Ir4 supported on trimethylsilylated α-cristobalite SiO2(101) with OSiMe3 and OH surface densities of 2.4 and 2.4 nm⁻², respectively by r²SCAN+rVV10 (remark: this method missed its lab check; reactions weren't searched for, so a lower one may exist) => energy of a form that breaks surface bonds, relative to the lowest intact form -2.78 eV